Computed values

CdZnSnSb2Te (P3m1) by r²SCAN+rVV10 => incompressibility 45 GPa
Y3Cu4 (Immm) by r2SCAN => incompressibility 74 GPa
rhombohedral MnMo6Ti (#166) by PBEsol => incompressibility 256 GPa
monoclinic SrPb3Fe4O16B4 (#6) by r²SCAN+U+rVV10 => incompressibility 103 GPa
triclinic ReSn4Na15O18F2 (#2) by r²SCAN+rVV10 => incompressibility 81 GPa
arsenopyrite-type rhodium diphosphide (#14) by r²SCAN+rVV10 => incompressibility 186 GPa
tetragonal Pt2FeW (#139) by r2SCAN => incompressibility 264 GPa
tetragonal RuBaKF6 (#82) by r2SCAN => incompressibility 29 GPa
cubic Fe8Ti3Hf2Sb3 (#221) by r2SCAN => incompressibility 134 GPa
BaSc2O4 (Fd-3m) by PBEsol => incompressibility 130 GPa
cubic Tc4Cu3SrO12 (#204) by r²SCAN+U => incompressibility 226 GPa
B2 OsHf by r²SCAN+rVV10 => incompressibility 242 GPa
hexagonal Ir27Ni18PaTh8 (#191) by r2SCAN => incompressibility 237 GPa
AgIn2O2(OH)4 (P-1) by r²SCAN+rVV10 => incompressibility 116 GPa
rhombohedral W4B6O15 (#146) by r²SCAN+U => incompressibility 60 GPa
trigonal Ni2CoMnSi2 (#164) by r2SCAN => incompressibility 184 GPa
NbMoO4 (I41md) by r²SCAN+U => incompressibility 215 GPa
tetragonal Ti2Se (#129) by r2SCAN => incompressibility 48 GPa
Ti3CdB4 (P-6m2) by r2SCAN => incompressibility 171 GPa
La6Cu5GaAl18 (P4mm) by r2SCAN => incompressibility 84 GPa
rhombohedral Cu3Ni (#166) by r2SCAN => incompressibility 175 GPa
tetragonal Fe5SiB2 (#140) by PBEsol => incompressibility 216 GPa
Mn2TiTe4 (C2/m) by r2SCAN => incompressibility 50 GPa
tetragonal MnVTiC (#107) by r2SCAN => incompressibility 145 GPa